formula	space group	theory	atomic volume [A^3/atom]
HfMo2Si3C6	No. 156	PET-OMat-S (machine-learned potential)	12
cesium tetrathioarsenate	No. 217	HSE06	38